Relaxed structures from a DFT study of these cases:
- an O vacancy with added N near the interface of monoclinic HfO2(001) on amorphous SiO2
- an O vacancy near the interface of monoclinic HfO2(001) on amorphous SiO2

They can include metastable forms and reference structures, such as a clean host or a free molecule. Learned potentials proposed many of the starting structures, and made any amorphous part.

A periodic cell (Hf50NO177Si39, charge +4, net moment 1 μB), relaxed in r2SCAN:
267
Lattice="11.4649 0 0 0.1224 11.5557 0 0 0 26.6217" pbc="T T T"
O 6.792 5.217 0.007
O 10.639 1.851 0.088
O 3.562 11.396 0.13
O 0.55 4.128 0.207
O 3.022 8.686 0.214
O 1.433 6.761 0.308
O 9.681 5.395 0.357
O 0.684 9.316 0.535
O 2.792 2.322 0.555
Hf 5.744 11.354 0.606
O 7.51 0.142 0.667
Hf 10.108 9.044 0.934
Hf 0.792 2.274 1.321
Hf 9.204 0.746 1.354
Hf 3.408 6.841 1.432
Hf 4.554 3.081 1.548
Hf 0.178 5.647 1.6
Hf 6.935 8.049 1.589
Hf 2.389 10.177 1.592
O 8.365 2.62 1.682
Hf 8.431 4.542 1.707
O 1.207 0.36 1.81
O 5.815 9.649 1.809
O 3.626 4.868 1.852
O 10.625 7.361 2.05
O 10.131 10.657 2.402
O 5.399 1.404 2.462
O 7.701 6.278 2.535
O 6.347 3.993 2.555
O 5.322 7.186 2.634
O 10.793 1.741 2.738
O 0.813 3.862 2.661
O 3.108 8.463 2.671
O 8.527 8.682 2.654
O 1.75 6.288 2.83
O 3.858 10.918 2.847
O 10.021 4.974 2.946
O 3.399 2.77 3.219
O 8.134 0.558 3.258
O 1.154 9.764 3.291
Hf 7.063 2.222 3.644
Hf 0.169 0.001 3.708
Hf 4.765 9.325 3.746
Hf 2.538 4.575 3.827
Hf 9.415 7.025 3.774
Hf 3.931 0.994 4.135
Hf 6.216 5.604 4.11
Hf 8.622 10.325 4.111
Hf 10.81 3.281 4.235
Hf 1.674 7.99 4.225
O 8.768 3.082 4.397
O 6.612 9.835 4.405
O 1.891 0.748 4.46
O 4.274 5.277 4.499
O 11.18 7.438 4.602
O 5.85 1.304 5.051
O 8.151 5.917 5.058
O 3.598 8.251 5.146
O 10.493 10.557 5.06
O 1.26 3.606 5.163
O 11.087 1.494 5.335
O 6.513 3.816 5.265
O 8.914 8.387 5.319
O 4.367 10.702 5.344
O 2.037 6.062 5.42
O 5.879 6.78 5.763
O 3.552 2.061 5.907
O 10.425 4.45 5.873
O 1.29 8.982 5.946
O 8.207 11.282 5.88
Hf 8.409 4.06 6.329
Hf 6.233 10.929 6.341
Hf 1.546 1.716 6.359
Hf 3.884 6.353 6.399
Hf 10.775 8.603 6.407
Hf 9.838 0.4 6.757
Hf 5.284 2.75 6.757
Hf 7.62 7.337 6.789
Hf 3.067 9.641 6.807
Hf 0.721 5.057 6.857
O 8.913 2.235 7.07
O 6.697 9.127 7.109
O 2.124 11.436 7.063
O 4.399 4.573 7.152
O 11.297 6.864 7.263
O 6.149 1.012 7.648
O 1.609 3.328 7.732
O 8.505 5.638 7.709
O 10.826 10.246 7.657
O 3.958 7.931 7.751
O 0.043 1.256 7.939
O 6.961 3.601 7.94
O 4.734 10.486 7.936
O 2.399 5.886 8.034
O 9.277 8.17 7.99
O 8.748 0.06 8.488
O 4.232 2.427 8.519
O 1.962 9.281 8.514
O 11.082 4.68 8.588
O 6.547 6.978 8.566
Hf 7.86 1.864 8.917
Hf 1.043 11.099 8.925
Hf 3.287 4.207 9.017
Hf 5.614 8.793 8.978
Hf 10.178 6.51 9.101
Hf 4.642 0.589 9.321
Hf 0.113 2.879 9.413
Hf 9.328 9.798 9.405
Hf 7.042 5.193 9.456
Hf 2.444 7.535 9.511
O 2.652 0.25 9.675
O 7.339 9.484 9.738
O 9.584 2.419 9.84
O 5.051 4.859 9.872
O 0.484 7.052 9.946
O 6.544 0.842 10.243
O 11.221 10.123 10.213
O 1.99 3.182 10.314
O 8.926 5.354 10.346
O 4.4 7.729 10.378
O 7.284 3.288 10.512
O 5.088 10.234 10.519
O 0.412 0.992 10.555
O 2.803 5.612 10.645
O 9.646 7.936 10.676
O 4.264 1.621 11.064
O 2.077 8.822 11.113
O 8.92 10.961 11.11
O 11.204 3.853 11.242
O 6.682 6.119 11.463
Hf 2.258 1.211 11.577
Hf 9.166 3.611 11.603
Hf 7.01 10.47 11.628
Hf 4.67 5.897 11.669
Hf 11.534 8.245 11.739
Hf 6.08 2.192 11.815
Hf 3.828 9.463 11.935
Hf 10.702 11.535 11.866
Hf 1.516 4.588 12.064
O 2.98 11.133 12.34
Hf 8.336 7.034 12.436
O 7.489 8.778 12.383
O 4.966 3.857 12.492
O 1.422 6.875 12.606
O 10.921 9.818 12.711
O 9.592 1.668 12.783
O 7.177 0.672 12.873
O 2.504 2.888 12.869
O 7.564 3.074 13.034
O 3.994 7.664 12.972
O 9.294 4.947 13.068
O 10.412 7.073 13.136
O 5.416 10.52 13.09
O 0.652 0.637 13.156
O 3.236 5.37 13.281
O 4.739 1.597 13.601
Si 3.963 3.109 13.58
O 0.4 4.759 13.635
Si 2.692 6.874 13.612
Si 8.209 1.712 13.662
Si 10.533 5.594 13.925
Si 5 0.051 14.272
O 1.581 9.82 14.251
O 7.946 6.907 14.359
Si 0.805 11.28 14.498
O 3.885 3.542 15.081
O 2.333 7.416 15.082
O 3.893 11.017 15.087
O 10.766 10.984 15.078
O 8.174 1.694 15.274
O 6.115 0.269 15.397
O 10.382 5.474 15.512
Si 1.595 8.795 15.534
O 8.939 9.037 15.525
O 1.507 0.43 15.715
Si 8.112 7.647 15.784
O 11.506 8.568 15.87
Si 10.33 9.695 15.993
Si 6.87 1.402 16.263
Si 2.877 11.134 16.332
O 6.662 7.947 16.392
O 5.984 2.76 16.457
Si 4.594 3.614 16.528
O 2.377 9.62 16.699
O 4.75 5.193 16.823
O 8.833 6.791 16.979
Si 10.136 5.844 17.065
O 3.512 2.992 17.539
O 10.239 10.166 17.515
O 3.43 0.335 17.572
O 4.45 7.765 17.596
O 7.209 0.776 17.708
O 11.381 6.673 17.679
Si 5.959 8.362 17.774
O 2.441 6.06 17.906
Si 4.036 6.215 17.875
O 6.22 9.942 17.925
O 9.994 4.548 18.064
Si 3.086 1.701 18.39
O 1.511 1.682 18.707
Si 1.091 6.358 18.735
Si 7.029 11.087 18.736
Si 10.063 10.496 19.072
O 6.492 7.686 19.17
O 4.64 5.786 19.319
O 10.765 0.284 19.398
O 8.465 10.633 19.355
Si 10.676 4.274 19.537
O 0.621 5.075 19.605
O 3.997 1.753 19.711
O 1.315 7.62 19.709
Si 0.369 1.406 19.821
O 6.025 11.464 19.944
O 10.964 2.751 19.954
Si 5.934 6.432 20.016
O 10.738 9.325 19.984
O 7.12 5.343 20.148
Si 0.726 8.858 20.53
O 1.826 10.062 20.478
Si 4.825 0.813 20.716
O 9.671 4.821 20.684
O 1.157 0.953 21.197
Si 8.219 5.032 21.284
O 5.408 6.809 21.532
O 3.805 11.536 21.55
Si 2.209 11.214 21.559
O 5.747 1.747 21.663
O 7.672 3.703 22.091
O 0.587 8.449 22.116
O 5.082 4.206 22.211
O 8.298 6.367 22.255
Si 6.22 3.058 22.425
Si 5.101 5.75 22.696
O 1.787 10.611 23.044
Si 0.853 9.33 23.429
O 3.796 6.006 23.599
Si 7.607 6.748 23.65
O 6.282 5.853 23.817
O 6.214 2.593 24.014
O 7.22 8.277 24.031
O 10.9 9.815 24.05
O 10.266 0.774 24.329
O 0.162 3.041 24.485
O 8.385 10.513 24.489
O 1.495 8.419 24.639
O 3.72 1.646 24.734
O 11.139 5.589 24.782
O 8.559 6.216 24.838
Si 9.925 10.835 24.781
O 2.188 4.73 24.985
Si 5.053 2.534 25.091
Si 3.671 5.335 25.057
Si 7.358 9.447 25.138
Si 11.282 1.644 25.186
Si 0.66 4.4 25.203
O 4.594 4.044 25.513
O 1.257 0.968 25.628
Si 9.941 6.297 25.588
O 6.018 10.194 25.638
Si 2.835 1.138 25.991
O 10.388 7.763 26.021
O 4.103 6.376 26.225
Si 1.557 8.259 26.223
O 10.038 10.801 26.427
N 6.412 6.307 26.528
O 5.469 1.936 26.567
O 7.967 8.746 26.588

A periodic cell (Hf50NO177Si39, charge +5), relaxed in r2SCAN:
267
Lattice="11.4649 0 0 0.1224 11.5557 0 0 0 26.6217" pbc="T T T"
O 10.646 1.834 0.049
O 7.961 8.767 -0.002
O 3.553 11.36 0.143
O 0.588 4.125 0.171
O 2.986 8.662 0.151
O 1.397 6.775 0.259
O 2.811 2.303 0.537
O 0.657 9.329 0.473
O 9.675 5.277 0.567
Hf 5.731 11.315 0.605
O 7.495 0.019 0.756
Hf 10.088 9.045 0.913
Hf 9.19 0.756 1.317
Hf 0.8 2.253 1.272
Hf 3.191 6.833 1.321
O 8.265 2.559 1.445
Hf 4.574 3.075 1.561
Hf 0.115 5.627 1.59
Hf 6.981 8.033 1.647
Hf 2.399 10.163 1.581
O 1.213 0.339 1.795
O 3.733 4.933 1.8
O 5.766 9.589 1.76
Hf 8.516 4.353 2.083
O 10.671 7.418 2.07
O 10.134 10.657 2.399
O 5.41 1.388 2.471
O 7.743 6.224 2.458
O 0.852 3.826 2.622
O 6.349 3.973 2.61
O 3.158 8.381 2.621
O 10.792 1.756 2.7
O 8.532 8.696 2.677
O 1.738 6.265 2.789
O 3.854 10.887 2.841
O 5.551 7.344 3.009
O 10.218 5.103 3.104
O 3.419 2.779 3.213
O 8.203 0.627 3.304
O 1.194 9.751 3.274
Hf 6.987 2.17 3.671
Hf 4.807 9.286 3.745
Hf 0.282 11.546 3.678
Hf 2.559 4.584 3.813
Hf 9.465 7.061 3.776
O 8.743 3.322 3.989
Hf 3.899 0.961 4.143
Hf 6.226 5.657 4.133
Hf 8.634 10.352 4.122
Hf 10.88 3.288 4.213
Hf 1.697 7.981 4.231
O 1.875 0.753 4.448
O 6.621 9.913 4.386
O 4.293 5.253 4.508
O 11.205 7.471 4.623
O 8.163 5.95 5.05
O 5.819 1.274 5.069
O 1.286 3.623 5.145
O 3.611 8.242 5.147
O 10.512 10.571 5.061
O 11.076 1.51 5.306
O 6.575 3.748 5.292
O 8.931 8.413 5.331
O 2.042 6.064 5.395
O 4.36 10.697 5.352
O 3.547 2.05 5.909
O 10.419 4.373 5.883
O 5.893 6.703 5.866
O 1.31 8.989 5.939
O 8.214 11.274 5.899
Hf 8.401 4.113 6.342
Hf 6.227 10.937 6.347
Hf 1.545 1.715 6.361
Hf 3.882 6.346 6.415
Hf 10.792 8.619 6.418
Hf 9.844 0.416 6.752
Hf 5.282 2.751 6.767
Hf 7.636 7.359 6.806
Hf 3.079 9.643 6.812
Hf 0.719 5.061 6.861
O 8.859 2.237 6.964
O 6.681 9.123 7.093
O 2.122 11.44 7.058
O 4.388 4.561 7.157
O 11.294 6.862 7.255
O 6.153 1.019 7.653
O 1.607 3.33 7.725
O 8.518 5.639 7.708
O 10.832 10.259 7.662
O 3.965 7.929 7.763
O 0.039 1.27 7.925
O 4.739 10.491 7.942
O 6.967 3.623 7.956
O 2.394 5.887 8.028
O 9.291 8.179 8.004
O 8.775 0.093 8.493
O 4.239 2.431 8.531
O 1.966 9.287 8.518
O 11.093 4.696 8.591
O 6.593 7.005 8.606
Hf 7.852 1.879 8.908
Hf 1.047 11.106 8.924
Hf 3.291 4.21 9.025
Hf 5.622 8.799 8.99
Hf 10.188 6.521 9.114
Hf 4.648 0.592 9.331
Hf 0.118 2.887 9.412
Hf 9.339 9.819 9.407
Hf 7.04 5.204 9.48
Hf 2.454 7.543 9.521
O 2.655 0.26 9.671
O 7.348 9.522 9.719
O 9.582 2.458 9.8
O 5.051 4.871 9.879
O 0.489 7.064 9.949
O 6.559 0.857 10.242
O 11.233 10.131 10.221
O 1.996 3.186 10.315
O 8.933 5.374 10.357
O 4.409 7.739 10.391
O 0.409 1.004 10.546
O 7.291 3.296 10.521
O 5.097 10.241 10.525
O 2.805 5.619 10.649
O 9.654 7.947 10.691
O 4.274 1.621 11.072
O 2.086 8.82 11.123
O 8.934 10.963 11.119
O 11.21 3.854 11.244
O 6.683 6.112 11.481
Hf 2.265 1.218 11.574
Hf 9.173 3.615 11.603
Hf 7.018 10.482 11.627
Hf 4.671 5.9 11.687
Hf 11.544 8.245 11.75
Hf 6.089 2.2 11.824
Hf 3.842 9.463 11.947
Hf 10.716 11.545 11.869
Hf 1.522 4.59 12.073
O 2.991 11.136 12.333
Hf 8.354 7.035 12.422
O 7.48 8.771 12.357
O 4.97 3.862 12.501
O 1.427 6.874 12.609
O 10.936 9.825 12.72
O 9.604 1.678 12.77
O 7.19 0.676 12.871
O 2.512 2.89 12.87
O 7.577 3.077 13.04
O 3.993 7.666 12.99
O 0.68 0.653 13.14
O 9.291 4.958 13.062
O 10.425 7.074 13.148
O 5.428 10.523 13.092
O 3.235 5.373 13.293
O 4.752 1.599 13.608
Si 3.969 3.107 13.589
O 0.399 4.763 13.639
Si 2.691 6.877 13.628
Si 8.224 1.714 13.662
Si 10.527 5.591 13.937
Si 5.016 0.053 14.278
O 1.589 9.832 14.252
O 7.987 6.94 14.357
Si 0.834 11.305 14.488
O 10.779 11.035 15.039
O 3.883 3.541 15.09
O 2.307 7.423 15.091
O 3.907 11.018 15.089
O 8.199 1.684 15.272
O 6.138 0.261 15.397
O 10.352 5.43 15.52
Si 1.59 8.813 15.544
O 8.937 9.111 15.485
O 1.528 0.442 15.713
Si 8.16 7.698 15.774
O 11.495 8.627 15.887
Si 10.324 9.763 15.97
Si 6.891 1.4 16.259
Si 2.895 11.142 16.338
O 6.005 2.757 16.43
O 6.706 7.958 16.388
Si 4.621 3.613 16.523
O 2.389 9.629 16.702
O 4.81 5.189 16.809
O 8.942 6.9 16.97
Si 10.188 5.874 17.068
O 10.204 10.278 17.475
O 3.446 0.347 17.574
O 3.55 3.003 17.552
O 11.522 6.626 17.587
O 4.515 7.754 17.63
O 7.218 0.793 17.714
Si 6.016 8.374 17.776
Si 4.141 6.193 17.904
O 6.24 9.959 17.914
O 2.555 6.013 17.984
O 9.983 4.649 18.144
Si 3.098 1.714 18.393
O 1.52 1.696 18.693
Si 1.169 6.353 18.722
Si 7.033 11.105 18.739
Si 10.058 10.542 19.051
O 6.605 7.713 19.156
O 4.823 5.753 19.311
O 10.765 0.317 19.407
O 8.467 10.656 19.366
Si 10.708 4.329 19.588
O 0.659 5.115 19.629
O 1.349 7.658 19.649
O 3.988 1.755 19.728
Si 0.379 1.438 19.813
O 10.983 2.788 19.94
O 10.749 9.335 19.899
O 6.014 11.463 19.942
Si 6.077 6.463 20.021
O 7.287 5.427 20.249
Si 0.731 8.88 20.468
O 1.82 10.092 20.451
Si 4.817 0.807 20.724
O 9.777 4.844 20.815
O 1.164 0.982 21.191
Si 8.317 5.012 21.412
O 5.502 6.86 21.517
Si 2.196 11.23 21.548
O 3.797 11.535 21.563
O 5.746 1.736 21.669
O 0.554 8.457 22.048
O 7.729 3.64 22.108
O 5.171 4.234 22.145
Si 6.253 3.043 22.411
O 8.37 6.233 22.526
Si 5.111 5.774 22.624
O 1.734 10.614 23.021
O 3.713 5.995 23.397
Si 0.805 9.321 23.371
Si 7.558 6.677 23.831
O 6.152 5.896 23.883
O 6.204 2.599 24.006
O 10.855 9.761 24.038
O 7.25 8.242 24.1
O 10.284 0.738 24.288
O 0.196 2.99 24.445
O 8.358 10.522 24.488
O 1.455 8.389 24.571
O 3.73 1.529 24.71
O 1.982 4.943 24.821
Si 3.526 5.306 24.831
O 10.845 5.437 24.821
Si 9.907 10.818 24.755
Si 5.005 2.506 25.036
Si 11.293 1.604 25.154
Si 0.538 4.389 25.163
O 8.293 6.121 25.173
Si 7.356 9.449 25.164
O 4.379 3.995 25.271
O 1.261 0.937 25.635
O 6.001 10.195 25.623
Si 9.764 6.16 25.768
Si 2.841 1.097 25.986
O 4.038 6.333 26.053
O 10.305 7.631 26.099
Si 1.507 8.286 26.151
O 10.024 10.801 26.402
O 5.437 1.993 26.547
O 6.197 5.15 26.613
N 5.81 6.209 26.572

A periodic cell (Hf50NO177Si39, charge +5), relaxed in r2SCAN:
267
Lattice="11.4649 0 0 0.1224 11.5557 0 0 0 26.6217" pbc="T T T"
O 5.548 2.022 0
O 8.072 8.743 0.034
O 10.631 1.83 0.097
O 3.591 11.316 0.117
O 6.793 5.1 0.154
O 1.678 6.651 0.192
O 3.215 8.553 0.155
O 9.873 5.274 0.283
N 6.333 6.241 0.337
O 0.853 9.2 0.512
O 2.922 2.248 0.613
O 7.558 0.14 0.671
Hf 5.795 11.33 0.739
Hf 10.248 8.973 0.972
Hf 0.874 2.212 1.238
Hf 9.256 0.701 1.391
Hf 3.508 6.868 1.447
Hf 0.312 5.561 1.477
Hf 4.676 3.085 1.63
Hf 8.492 4.514 1.611
Hf 2.48 10.136 1.588
O 8.434 2.595 1.73
Hf 7.072 8.004 1.662
O 1.286 0.303 1.77
O 3.787 4.897 1.776
O 5.94 9.616 1.851
O 10.786 7.26 2.026
O 10.224 10.615 2.412
O 5.49 1.345 2.481
O 0.937 3.834 2.529
O 6.422 3.948 2.618
O 7.828 6.208 2.557
O 10.904 1.71 2.715
O 3.206 8.414 2.663
O 8.706 8.603 2.683
O 1.86 6.268 2.766
O 5.471 7.226 2.799
O 3.968 10.873 2.817
O 10.124 4.899 2.876
O 8.219 0.509 3.271
O 3.522 2.782 3.262
O 1.253 9.733 3.27
Hf 7.173 2.201 3.686
Hf 0.377 11.534 3.708
Hf 2.616 4.572 3.814
Hf 9.545 6.932 3.784
Hf 4.886 9.277 3.77
Hf 4.021 0.958 4.149
Hf 6.313 5.587 4.143
Hf 8.727 10.272 4.14
Hf 10.886 3.264 4.196
Hf 1.755 7.96 4.236
O 1.983 0.719 4.438
O 8.871 3.019 4.443
O 6.717 9.789 4.425
O 4.351 5.256 4.494
O 11.282 7.406 4.606
O 5.934 1.281 5.066
O 1.332 3.591 5.1
O 8.241 5.891 5.071
O 3.676 8.232 5.147
O 10.591 10.536 5.064
O 11.173 1.474 5.323
O 6.612 3.787 5.298
O 9.017 8.344 5.328
O 4.46 10.682 5.34
O 2.11 6.045 5.397
O 10.508 4.452 5.835
O 5.958 6.74 5.803
O 3.629 2.026 5.912
O 1.369 8.971 5.934
O 8.295 11.259 5.887
Hf 1.619 1.701 6.353
Hf 8.496 4.042 6.352
Hf 3.955 6.339 6.408
Hf 10.853 8.595 6.422
Hf 6.316 10.922 6.361
Hf 9.915 0.396 6.77
Hf 5.353 2.739 6.773
Hf 7.697 7.33 6.805
Hf 3.138 9.633 6.814
Hf 0.779 5.052 6.851
O 9.002 2.231 7.104
O 6.766 9.118 7.122
O 2.188 11.427 7.061
O 4.46 4.557 7.155
O 11.366 6.856 7.271
O 6.216 1.002 7.662
O 1.666 3.323 7.703
O 8.571 5.631 7.715
O 10.892 10.24 7.661
O 4.022 7.923 7.752
O 0.112 1.248 7.944
O 4.796 10.48 7.941
O 7.03 3.588 7.959
O 2.457 5.881 8.026
O 9.344 8.166 8.004
O 8.807 0.051 8.489
O 4.289 2.422 8.528
O 2.014 9.271 8.505
O 11.132 4.668 8.574
O 6.618 6.979 8.584
Hf 7.917 1.853 8.939
Hf 1.097 11.088 8.936
Hf 3.336 4.203 9.02
Hf 5.667 8.785 8.992
Hf 10.226 6.502 9.113
Hf 4.687 0.585 9.335
Hf 0.154 2.874 9.417
Hf 9.366 9.794 9.42
Hf 7.09 5.189 9.465
Hf 2.481 7.533 9.523
O 2.7 0.243 9.688
O 7.38 9.492 9.753
O 9.635 2.401 9.873
O 5.093 4.864 9.877
O 0.523 7.05 9.958
O 11.258 10.126 10.222
O 6.582 0.849 10.259
O 2.026 3.186 10.306
O 8.975 5.337 10.335
O 4.438 7.729 10.386
O 7.33 3.287 10.527
O 5.126 10.236 10.529
O 0.458 0.993 10.559
O 2.837 5.614 10.643
O 9.681 7.934 10.689
O 4.3 1.621 11.078
O 2.108 8.837 11.107
O 8.948 10.982 11.113
O 11.241 3.861 11.248
O 6.722 6.129 11.472
Hf 2.294 1.223 11.587
Hf 9.2 3.622 11.618
Hf 7.039 10.497 11.641
Hf 4.703 5.912 11.668
Hf 11.549 8.27 11.747
Hf 6.111 2.211 11.825
Hf 10.603 0.01 11.866
Hf 3.852 9.483 11.942
Hf 1.534 4.611 12.07
O 7.517 8.81 12.401
O 2.995 11.145 12.364
O 4.989 3.875 12.484
Hf 8.339 7.058 12.482
O 1.435 6.894 12.597
O 10.94 9.849 12.715
O 9.613 1.689 12.813
O 7.2 0.698 12.895
O 2.524 2.913 12.875
O 7.588 3.103 13.048
O 4.008 7.694 12.986
O 9.307 4.991 13.062
O 5.435 10.552 13.101
O 0.662 0.655 13.166
O 10.415 7.119 13.184
O 3.256 5.398 13.268
O 4.747 1.628 13.628
Si 3.985 3.144 13.579
O 0.415 4.799 13.649
Si 2.705 6.896 13.607
Si 8.225 1.743 13.686
Si 10.542 5.624 13.937
Si 5.007 0.076 14.285
O 1.573 9.825 14.257
O 7.857 6.945 14.388
Si 0.796 11.287 14.499
O 3.934 3.648 15.06
O 2.321 7.419 15.081
O 3.905 11.031 15.103
O 10.761 10.997 15.098
O 8.159 1.748 15.301
O 6.115 0.3 15.419
O 10.328 5.479 15.517
Si 1.586 8.8 15.536
O 8.938 9.045 15.516
O 1.502 0.435 15.714
Si 8.051 7.702 15.801
O 11.502 8.59 15.905
Si 10.317 9.709 16.008
Si 6.852 1.448 16.279
Si 2.866 11.132 16.326
O 6.64 8.119 16.449
O 5.939 2.785 16.505
Si 4.551 3.639 16.543
O 2.38 9.617 16.698
O 4.709 5.196 16.948
O 8.736 6.798 16.981
Si 10.044 5.857 17.058
O 3.393 2.987 17.452
O 10.174 10.17 17.535
O 3.366 0.335 17.595
O 4.381 7.798 17.571
O 7.191 0.832 17.731
O 11.284 6.686 17.678
Si 5.845 8.495 17.787
O 2.352 6.065 17.922
Si 3.943 6.265 17.905
O 6.021 10.085 18.009
O 9.883 4.574 18.077
Si 2.954 1.722 18.331
O 1.379 1.689 18.65
Si 0.99 6.383 18.733
Si 6.942 11.185 18.775
Si 9.963 10.508 19.084
O 6.349 7.869 19.223
O 10.641 0.31 19.42
O 4.494 5.943 19.411
O 8.358 10.632 19.363
Si 10.555 4.299 19.546
O 3.832 1.832 19.674
O 0.477 5.141 19.65
O 1.244 7.666 19.67
Si 0.263 1.429 19.795
O 5.896 0.146 20.019
O 10.878 2.784 19.953
Si 5.812 6.6 20.031
O 10.646 9.349 20.015
O 7.013 5.535 20.117
Si 0.652 8.885 20.512
O 1.738 10.101 20.452
Si 4.672 0.935 20.694
O 9.495 4.769 20.7
O 1.073 0.996 21.169
Si 8.076 5.17 21.258
O 3.588 0.028 21.516
Si 2.111 11.252 21.532
O 5.324 6.945 21.593
O 5.37 2.028 21.695
O 7.296 3.967 22.094
O 0.589 8.431 22.093
O 8.247 6.469 22.252
Si 5.99 3.182 22.547
O 4.678 4.387 22.755
Si 5.054 6.129 22.903
O 1.706 10.641 23.021
Si 0.853 9.303 23.412
Si 7.693 6.816 23.714
O 3.719 6.273 23.828
O 6.286 6.029 23.905
O 6.199 2.627 24.059
O 2.04 4.262 24.129
Si 3.557 4.681 24.11
O 7.326 8.326 24.119
O 10.884 9.673 24.073
O 10.349 0.64 24.323
O 11.304 3 24.406
O 1.601 8.428 24.591
O 8.414 10.551 24.585
O 11.274 5.613 24.688
O 3.81 1.519 24.769
O 8.654 6.155 24.817
Si 9.979 10.742 24.828
Si 0.647 4.275 24.959
Si 11.231 1.617 25.19
Si 5.059 2.497 25.163
O 4.36 3.989 25.328
Si 7.417 9.477 25.257
Si 10.056 6.242 25.548
O 1.292 1.134 25.668
O 6.055 10.176 25.74
Si 2.893 1.094 26.034
O 10.481 7.691 26.04
Si 1.728 8.184 26.158
O 10.154 10.726 26.465
O 0.836 4.066 26.587
O 5.171 6.473 26.577
